{"formula": "underdense amorphous InGaZnO4 of density 5.53 g/cm³", "case": "O atom (bonded to 2 In and 1 Zn; to 3 In and 1 Zn without the defect; 2.66 Å from the defect) at an O vacancy holding one H (charge +1; as H on metal; the missing O was bonded to 4 In; nearest metals In at 2.2 Å, In at 2.3 Å, In at 2.5 Å, In at 2.5 Å and Ga at 3.5 Å)", "xc": "LAK on r2SCAN geometries", "remark": "such values missed their lab check; a learned potential made the glass", "quadrupole coupling C_Q of ¹⁷O [MHz]": 4.37}